| compound | system | method | remark | result |
|---|---|---|---|---|
| amorphous SiO2 with 4.1 OH per nm² | reaction O-[C4H12NSi]* + Zr(NMe2)4 → O-Zr(NMe2)3* + [C4H12NSi]NMe2 (Zr(NMe2)4 = tetrakis(dimethylamido)zirconium) at a full inhibitor layer of bis(dimethylamino)dimethylsilane (bound by SiMe2(NMe2)2 + H* → SiC4H12N* + C2H7N; 2.1 per nm²), less one molecule per cell,, 1.45 nm² cell | r2SCAN+rVV10 | one patch of a glass that a learned potential made; the reference layer relaxed to a lower form; the slab has a lower form | Bader charge of the reacting O atom at the transition state -1.68 e; Bader charge of the reacting Si atom at the transition state 3.06 e; Bader charge of the reacting Zr atom at the transition state 2.36 e; Bader charge of the reacting N atom at the transition state -1.24 e |
| amorphous Al₂O₃ surface with an OH density of 7.2 nm⁻² | reaction O-H* + HfCl4 → O-HfCl3* + HCl at a full inhibitor layer of acetic acid (bound by AcOH + OH* → C2H3O2* + H2O; 5.4 per nm²), less one molecule per cell,, 1.11 nm² of surface per supercell | r2SCAN+rVV10 | one patch of a glass that a learned potential made; the reference layer relaxed to a lower form; the slab has a lower form | Bader charge of the reacting O atom at the transition state -1.52 e; Bader charge of the reacting H atom at the transition state 0.45 e; Bader charge of the reacting Hf atom at the transition state 2.52 e; Bader charge of the reacting Cl atom at the transition state -0.48 e |
| amorphous HfO₂ surface with an OH density of 6.7 nm⁻² | reaction O-H* + MoO2Cl2 → O-MoO2Cl* + HCl at a full inhibitor layer of butylphosphonic acid (bound by BuPO3H2 + OH* → PC4H10O3* + H2O; 3.3 per nm²), 1.19 nm² of surface per supercell | r2SCAN+rVV10 | one patch of a glass that a learned potential made | Bader charge of the reacting O atom at the transition state -1.24 e; Bader charge of the reacting H atom at the transition state 0.36 e; Bader charge of the reacting Mo atom at the transition state 2.63 e; Bader charge of the reacting Cl atom at the transition state -0.35 e |